Simulation summary

| compound | symmetry | method | energy of formation [eV/atom] |
|---|---|---|---|
| Nb$_{3}$BiNa$_{9}$K$_{3}$O$_{16}$ | R3m | r2SCAN meta-GGA | -2.1 |
| KAg2PaTe4 | C2/m | r2SCAN meta-GGA | -0.8 |
| Co$_{8}$V$_{5}$Ti$_{3}$Li$_{3}$Si$_{8}$ | Pmm2 | r2SCAN meta-GGA | -0.6 |
| Ta5Mo3AsSe15 | Cm | r²SCAN+rVV10 | -0.8 |
| Cu2MoO4 | Pn-3m | HSE06 hybrid DFT | -1.3 |
| Mg2SnTe2I2 | R-3m | r²SCAN+rVV10 | -0.9 |
| Co20TaSe42 | R-3 | r²SCAN+rVV10 | -0.3 |
| Ga$_{2}$MgO$_{4}$ | Imma | HSE06 hybrid DFT | -2.2 |
| Al$_{2}$Cd$_{3}$BaSi$_{2}$O$_{10}$F$_{2}$ | C2 | r2SCAN meta-GGA | -2.7 |
| Fe$_{3}$MgGe$_{2}$O$_{8}$ | R$\bar{3}$m | r²SCAN+U | -2.0 |
| BeCN$_{2}$ | Pnma | r2SCAN meta-GGA | -0.6 |
| AlRhMg$_{2}$ | P6$_{3}$/mmc | r2SCAN meta-GGA | -0.5 |
| Ta$_{2}$In$_{2}$Ba$_{2}$O$_{9}$ | P$\bar{3}$m1 | r2SCAN meta-GGA | -2.8 |
| GaHgGeI | Pmma | HSE06+D3 | -0.1 |
| MgBa$_{2}$H$_{2}$O$_{2}$ | I4/mmm | HSE06 hybrid DFT | -1.7 |
| Ca$_{4}$GeSeS$_{4}$ | C2/m | r²SCAN+rVV10 | -2.0 |
| IrLa$_{2}$Si$_{3}$ | Fmmm | r²SCAN+rVV10 | -1.0 |
| Zr$_{2}$HfO$_{6}$ | P4$_{2}$/nmc | r2SCAN meta-GGA | -3.7 |
| Hf$_{4}$Sc$_{2}$LiNaS$_{12}$ | C2/m | r²SCANh | -1.9 |
| Hg$_{3}$Y$_{2}$Na$_{2}$ | R$\bar{3}$m | r²SCAN+rVV10 | -0.3 |
| ZnCu$_{2}$Pt$_{6}$ | P$\bar{3}$1m | r2SCAN meta-GGA | -0.2 |
| RhY$_{4}$Se$_{3}$ | Cmcm | r2SCAN meta-GGA | -1.6 |
| MgHg2CdGe2Si2P8 | P-4 | r2SCAN meta-GGA | -0.2 |
| Li9Pt2Ir8Te20 | P-3m1 | r²SCAN+rVV10 | -0.6 |